Calculated properties

At the rev-vdW-DF2 level, the dissociation of adsorbed cyclo[CH(SiH2)CHCHCHCH] into adsorbed Cp and SiH2 on the Si-terminated (10-11) surface of hexagonal MoSi2 (remark: not checked against measurements) shows a reaction energy at infinite separation of the adsorbed species of 0.37 eV.

At the r2SCAN+rVV10 level, the reaction HfCp(NMe2)3 → C11H22HfN3* + H* (by C-H scission; HfCp(NMe2)3 = (cyclopentadienyl)tris(dimethylamido)hafnium) at a full inhibitor layer of 3-hexyne (bound by hexyne → C6H9* + ½ H2; 2.7 per nm²) on bare (111) face of copper (1.48 nm² cell) (remark: not checked against measurements; a product has no bond to the surface, and might desorb; the inhibitors move aside, over an unknown barrier) shows a reaction energy to the adsorbed products, relative to the separated reactants of 0.60 eV.

According to r²SCAN, Ar bound to the Ni vacancy in NiAl (nickel monoaluminide) in Pm-3m, #221 (remark: not checked against measurements; the small cell strains the interstitial, raising its energy) has a log₁₀(N_vac/N_host) for a trapped Ar fraction of 0.5 at T = 100 °C of -58.5, a log₁₀(N_vac/N_host) for a trapped Ar fraction of 0.5 at T = 400 °C of -32.3 and a log₁₀(N_vac/N_host) for a trapped Ar fraction of 0.5 at T = 800 °C of -20.2.

At the RPBE//rev-vdW-DF2 level, the reaction step from MoO2F2* and BH2* to MoO2F* and BH2F* on the Mo(110) facet (remark: the saddle is only one stage's, and another may be higher; DFT didn't follow the whole path) shows an ETS − EIS, with the reactants adsorbed separately as the initial state of 0.87 eV.